Calculated properties

## a-SiO$_{2}$ terminated by OH at an areal density of 4.1 nm⁻², band of the bend of OH bonded to Si (mixed with the motion of the slab's own bonds; Si-O stretch of OH bonded to Si; one mode per cell) at the reacting site before the step O-H* + SiMe3(OEt) → O-SiMe3* + EtOH, 1.5 nm² per periodic cell
GGA-PBEsol results
remark: not checked against measurements; one small patch, and a learned potential made the glass; less sure, as it couples to atoms that were held
infrared band strength per cell for out-of-plane polarisation: 67 km/mol

## the gas-phase oxidative addition Ir(Me-amd)(CO)2 + SiH2Cl2 → IrH(Me-amd)(SiHCl2)(CO)2, Me-amd: N,N'-dimethylacetamidinate
ωB97X-D3(BJ) results
Hirshfeld charge of the iridium atom in the product: 0.10 e

## indium gallium oxide (amorphous, 3 In per 1 Ga), H atom (neighbours In at 1.92 Å (which has 5 O), In at 1.94 Å (5 O), In at 2.43 Å (6 O); nearest O at 2.44 and 2.58 Å) at interstitial H (charge -1; as H on metal; nearest metals In at 1.9 Å, In at 1.9 Å, In at 2.4 Å, In at 3.1 Å and In at 3.2 Å)
LAK on r2SCAN geometries results
remark: such values missed their lab check, which had only other elements; a learned potential made the glass; usually not the lowest form at this charge
nuclear quadrupole coupling constant C_Q of ²H: 0.051 MHz
η$_{Q}$: 0.41

## a-HfO$_{2}$/1L-MoS$_{2}$ heterostructure, S atom (bonded to 3 Mo at 2.39 to 2.40 Å; 2.9 Å from the defect's centre; 1.5 Å into the monolayer MoS2 from the interface) at an O vacancy (charge +2; 1.1 Å into the amorphous HfO2 from the interface) in a stack
HSE06 ΔSCF on HSE06+D3(BJ) geometries results
remark: atoms' shifts narrowly missed their lab check; one small model of the interface; the defect has rebonded away from its first site
ΔE$_{B}$(S 2p) relative to the mean defect-free monolayer MoS$_{2}$ line: 0.17 eV

## amorphous InGaZnO$_{4}$ quenched at 3 K/ps, O atom (neighbours Zn at 1.91 Å (which has 3 O), Zn at 2.06 Å (4 O), In at 2.11 Å (6 O), In at 2.17 Å (6 O); 3.09 Å from the defect) at an O vacancy with one H 2.8 Å away (charge 0; as H on metal; the missing O was bonded to 1 Ga and 3 Zn; the metals nearest to the vacant site are Zn at 1.9 Å, In at 2.2 Å, Zn at 2.6 Å, Zn at 2.7 Å and Zn at 3.1 Å)
r²SCAN results
remark: a learned potential made the glass; it may ionize in a larger cell; this form is never the stable one in HSE06
s-like net spin within the atom's PAW radius: 0.005 electrons
α minus β p-electron population in the atom's PAW sphere: 0.034 electrons

## gaseous InMeF(dmp), name: (3-dimethylaminopropyl)fluoro(methyl)indium
G0W0@ωB97X-D3(BJ)//ωB97X-D3(BJ) results
remark: not checked against measurements
binding energy of the occupied level numbered 8 from the HOMO, degenerate sets counted once: 13.5 eV
binding energy of the occupied level numbered 9 from the HOMO, degenerate sets counted once: 13.7 eV
binding energy of the occupied level numbered 10 from the HOMO, degenerate sets counted once: 13.7 eV
binding energy of the occupied level numbered 11 from the HOMO, degenerate sets counted once: 14.8 eV
binding energy of the occupied level numbered 12 from the HOMO, degenerate sets counted once: 15.3 eV
binding energy of the occupied level numbered 13 from the HOMO, degenerate sets counted once: 16.2 eV

## bare copper (111) substrate, band of the antisymmetric deformation of CH3 bonded to Si (mixed with the antisymmetric deformation of CH3 bonded to N; umbrella of CH3 bonded to N; 7 modes per cell) at the reacting site after the step SiMe3(NMe2) → SiMe3* + NMe2*, 0.9 nm² per periodic cell
rev-vdW-DF2 results
remark: not checked against measurements; the product may have lower forms
infrared band strength per cell for out-of-plane polarisation: 0.7 km/mol

## β-Si$_{3}$N$_{4}$ (0001) surface without adsorbates, Mo atom (in C5MoO5; bonded to 5 C, and to N and Si of the surface) of reacted Mo(CO)6 (split into C5MoO5 (on N and Si) and CO (on N and Si)), coverage 0.67 × 10¹⁴ cm⁻²
HSE06 ΔSCF on r2SCAN+rVV10 geometries results
remark: not checked against measurements; the surface is metastable, as it has a lower form; other products may be lower; less sure for a transition metal in a compound
core-level Mo 3d5/2 binding-energy shift relative to Mo bonded to 6 C in gaseous hexacarbonylmolybdenum: -0.65 eV

## single Sb adatom on hydroxylated monoclinic HfO2(-111), with 2.3 terminal OH and 2.3 bridging OH per nm², unreacted adsorbed state
rev-vdW-DF2 results
remark: the same calculation in r2SCAN+rVV10 missed its lab check
−E$_{ads}$, relative to the free atom (positive for stable adsorption): 0.94 eV

## cubic BN, defect pair of C incorporated on the B sublattice and a H interstitial, charge state -2
r²SCAN results
remark: such values missed their lab check
N 1s binding-energy shift from the defect-free crystal in the initial-state approximation (average of 2 atoms 1.7 Å from the defect center): -0.60 eV
initial-state N 1s core-level binding energy shift relative to the pristine crystal for an atom 1.9 Å from the defect center: -4.64 eV
initial-state N 1s core-level binding energy shift relative to the pristine crystal for an atom 2.0 Å from the defect center: -3.48 eV
initial-state N 1s core-level binding energy shift relative to the pristine crystal for an atom 2.9 Å from the defect center: -0.99 eV
initial-state N 1s core-level binding-energy shift relative to the perfect crystal (single atom 4.0 Å from the defect center, lower value of the 2 inequivalent sites at that distance): -3.60 eV
nitrogen 1s initial-state chemical shift in binding energy, referenced to the perfect lattice and averaged over the 2 atoms in the higher-valued of 2 distinct sets lying 4.0 Å from the centre of the defect: -1.62 eV

## hexagonal La2O3 (P-3m1), vanadium (V, which isn't a vacancy) on La's site, net spin 1 μB at charge +1 and 2 μB at charge 0
DD-r2SCAN results
remark: the host also self-traps holes; such values missed their lab check
vertical emission energy for radiative hole capture at charge state 0: 1.81 eV
vertical optical ionization energy, hole to the valence band, initial charge state +1: 4.74 eV

## interstitial Ag atom in Si-rich hydrogenated amorphous silicon nitride (a-SiN:H) containing 13 at.% H, charge: +1, configurational average over supercells
PBEsol on r2SCAN geometries results
remark: not checked against measurements; the glass is a bond-switching model; a lower path may be missing
migration barrier over 10 Å from the lowest-energy site: 1.60 eV

## Langmuir–Hinshelwood step H$_{2}$O* + F* → HF* + OH* on the (111) surface of Rh precovered with 11.9 F per nm², slab cell with a surface area of 1.01 nm²
RPBE//rev-vdW-DF2 results
remark: an adsorbed state may be short-lived; the barrier may be too low, as DFT didn't follow the whole path
E$_{TS}$ − E(separately adsorbed products): 1.34 eV

## aqueous cleavage of the Sn-O bond of Sn(CH3)(OH)2-OSn(OH)2CH3 (a cluster model of a tin-oxo resist) by two HF, 3 additional explicit water molecules, 1 M preassociated etchant, incoming ligand binds to the metal first
LC-ωPBE-D3(BJ)/SMD//B3LYP-D4 results
remark: this method missed its lab check; the change with temperature is unreliable; the metal has fewer neighbors than in many solids, so may react far more easily than its film; the metal may hold too few waters; ωB97M-V's barriers on metals are below measured ones; forms with a further bridge, which can be much lower, were left out
log10 of the Eyring rate constant per bond (s⁻¹) at 80 °C and 1 M preassociated etchant: 7.1

## zinc-blende GaAs (F-43m), interstitial Ni, in its lowest form at each charge
HSE results
(+1/0) CTL above the VBM: 0.66 eV
pressure coefficient of the energy separation from the VBM up to the (+1/0) level: -4 meV/GPa
pressure derivative of the (+1/0) level depth below the conduction-band minimum: 121 meV/GPa

## a free-standing (110) film of 6 cation layers cut from rutile (P42/mnm) GeO2, 2×1 cell, bare, doped with 2 Al for Ge and 1 O vacancy per 36 Å² cell, dopants in the outermost cation layer
r2SCAN+rVV10 results
remark: not checked against measurements
solution energy (taking up corundum and giving off rutile GeO2): 0.242 eV per Al
vacuum-level step change ΔΔE_vac (doped minus undoped, dopant side minus opposite side): -0.73 eV

## amorphous In-Ga-Zn oxide (In:Ga:Zn = 3:1:2), In atom (bonded to 5 O; 3.27 Å from the defect) at an O vacancy (charge +2; the missing O was bonded to 1 In, 1 Ga and 1 Zn; nearest metals Zn at 1.8 Å, Ga at 2.0 Å, In at 2.6 Å, In at 3.3 Å and In at 3.4 Å)
LAK on r2SCAN geometries results
remark: such values missed their lab check, which had only other elements; a learned potential made the glass; the structure isn't a minimum in HSE06
nuclear quadrupole interaction constant C_Q(¹¹⁵In): 104 MHz

## monolayer HfSSe on monolayer ZrS$_{2}$, S-Hf-Se from the bottom, in AbC BcA stacking, sites labeled bottom to top, uppercase for anions and lowercase for cations, strained to the same lattice parameter
HSE06-D3(BJ) on r2SCAN+rVV10 geometries results
remark: not checked against measurements
Δφ (electrostatic potential in vacuum, above minus below): -36.9 mV

## the gas-phase protolysis WOF4 + CH3CH2OH → WO(CH3CH2O)F3 + HF
ωB97M-V//ωB97X-D3(BJ) results
remark: this method missed its lab check on transition metals' reaction enthalpies
ΔH$_{r}$(T = 298 K): 1.2 kJ/mol
Gibbs free energy of reaction at 100 °C and 1 bar: 7.4 kJ/mol
Gibbs free energy of reaction at 200 °C and 1 bar: 9.9 kJ/mol
Gibbs free energy of reaction at 300 °C and 1 bar: 12.3 kJ/mol
Gibbs free energy of reaction at 400 °C and 1 bar: 14.7 kJ/mol

## a-Al$_{2}$O$_{3}$/a-In$_{3}$GaZn$_{2}$O$_{8}$ stack, O atom (bonded to 3 Al at 1.79 to 1.85 Å; 2.6 Å from the defect's centre; 3.0 Å into the amorphous Al2O3 from the interface) at an O vacancy (charge +2; 2.1 Å into the amorphous Al2O3 from the interface) in a stack
HSE results
remark: one small model of the interface; includes a wider rearrangement of the stack; atoms move off their sites
ground-state intrinsic atomic orbital (IAO) charge on the oxygen atom: -0.89 e

## bare iridium (111) substrate, band of the symmetric C-H stretch of CH2 bonded to two C (2 modes per cell) at the reacting site after the step Ru(EtCp)2 → C14H17Ru* + H* (Ru(EtCp)2 dissociates at a C-H bond of an ethyl's CH3), 1.0 nm² per periodic cell
r2SCAN+rVV10 results
remark: not checked against measurements; the product may have lower forms
infrared band strength per cell for out-of-plane polarisation: 5.1 km/mol

## zinc-blende InP, defect pair of O incorporated on the P sublattice and a H interstitial, charge +2, Cs symmetry, atom: the defect's H, with 1 O as neighbours
r²SCAN results
remark: the structure may be metastable in r2SCAN
Einstein wavenumber ν̃_E in the stiffest direction with the remaining atoms held fixed: 3508 cm-1
middle principal Einstein frequency of the atom with the rest of the lattice held fixed: 907 cm-1
Einstein wavenumber along the softest principal axis (all other atoms fixed): 599 cm-1

## elementary step *CH$_{3}$N → *CH$_{3}$ + *N on tetragonal-phase MoSi$_{2}$(110) with mixed Mo/Si termination
r2SCAN+rVV10//rev-vdW-DF2 results
remark: the same calculation in rev-vdW-DF2 missed its lab check
intrinsic activation energy of the surface step, from the adsorbed reactant: 1.60 eV

## indium gallium oxide (amorphous, 1 In per 5 Ga), O atom (bonded to 4 In at 2.08 to 2.55 Å), quenched sample no. 3, free of defects
HSE06 on r2SCAN geometries results
remark: such values missed their lab check; a learned potential made the glass; the sign means little, as η is near 1
nuclear quadrupole coupling constant C_Q of ¹⁷O: -4.14 MHz

## zincite (ZnO), Cr incorporated on the Zn sublattice, total magnetic moment 2 μB for q = +2 and 3 μB for q = +1
DD-r2SCAN results
remark: such barriers missed their lab check, and real ones can be far lower
nonradiative electron capture barrier in the Marcus approximation, charge state +2 before capture: 0.02 eV
classical hole trapping barrier from configuration-coordinate potential energy curves, defect charge +1 before capture: 0.03 eV
E$_{b}$ (Marcus), hole capture, q = +1: 0.02 eV

## reaction RuCp2* → Ru(Cp)* + (Cp)* on Ru(10-15) precovered with 1.8 (Cp) per nm², slab cell with a surface area of 1.69 nm²
r2SCAN+rVV10//rev-vdW-DF2 results
remark: the same calculation in rev-vdW-DF2 missed its lab check on clean surfaces' barriers; an adsorbate's ring lies on the surface, and has nearly left its metal
intrinsic activation energy of the surface step, from the adsorbed reactant: 0.17 eV

## InAl3As4 (P-43m), interstitial Mg, an ordered alloy
r2SCAN with HSE06 band edges results
remark: a lower state may be missing; the guest may have taken a host atom's site
(+2/0) CTL above the VBM: 1.66 eV
(+2/0) CTL below the CBM: 0.49 eV

## cleavage of the Si–H bond in SiH$_{2}$(OH)-H by aqueous HF, 3 added explicit waters, c(etchant) = 1 mol/L, along the associative path
PBE0-D3(BJ)/SMD//B3LYP-D4 results
remark: this method missed its lab check
Gibbs energy change ΔG for forming the prereaction complex from the separated reactants at 25 °C: 14.2 kJ/mol
ΔG(separated reactants → intermediate adduct) at 25 °C: 49.8 kJ/mol
ΔG‡ of TS2 (Si–H scission with H transfer, 25 °C) measured from the separated reactants: 56.4 kJ/mol
ΔG(separated reactants → product complex) at 25 °C: -71.4 kJ/mol

## Mo$_{3}$Si (Pm-3n, no. 223), migration of the Zn interstitial
optB86b-vdW on r2SCAN geometries results
remark: not checked against measurements
E$_{m}$ (3D): 1.06 eV
dissolution energy of Zn at the rate-limiting saddle point (reference: bulk zinc): 6.86 eV

## monolayer-H-terminated diamond(111) (one H per top C), surface C atom (bonded to 3 C, and to Zn of the adsorbate; level with the adsorbate-free surface's top heavy atom) beside the adsorbed product of the step C-H* + ZnEt2 → C-ZnEt* + C2H6, coverage 1.14 × 10¹⁴ cm⁻²
r2SCAN on r2SCAN+rVV10 geometries results
remark: the product may have lower forms
atoms-in-molecules (AIM) charge on C in the ground state: -0.27 e
final-state partial charge on C from Bader analysis, including the charge of the core hole: -1.08 e

## otherwise uncovered germanium (001) surface with 2×1 periodicity, reaction CH2CH(CH3)2* → H* + CH2C(CH3)2(g) (β-hydride elimination; the group's β H atom goes to a surface Ge atom that is two bonds from its site) at the two atoms of one dimer (Ge-CH2CH(CH3)2 and Ge-H), in-plane supercell area 2.56 nm²
rev-vdW-DF2//r2SCAN+rVV10 results
remark: not checked against measurements
ΔE$_{rxn}$ (separated products): 1.59 eV
ΔE$_{rxn}$ (adsorbed products, before desorption): 0.79 eV
ΔE$_{des}$ of the gaseous product: 0.79 eV

## decomposition of Al(C$_{2}$H$_{5}$)$_{3}$Cl* to Al(C$_{2}$H$_{5}$)$_{2}$Cl* + C$_{2}$H$_{5}$* on D0₂₃-structured (I4/mmm) ZrAl$_{3}$(110) with Al termination
r2SCAN+rVV10//rev-vdW-DF2 results
remark: the same calculation in rev-vdW-DF2 missed its lab check
intrinsic activation energy of the surface step, from the adsorbed reactant: 0.58 eV